Within HISS+SOC, a neutral As-on-Ga antisite (site 3 of 6) in Ga6AlAs6Sb in R3m (42-atom cell) is found to have a theoretical widest gap near the Fermi level of 0.621 eV and a theoretical gap between filled and empty levels of 0.621 eV.